Computed values

ZnVNb₂ (No. 123) by HSE -> density of states within about 0.2 eV of the Fermi energy 0.684 states/eV per atom, average Fermi velocity 3.743 10⁵ m/s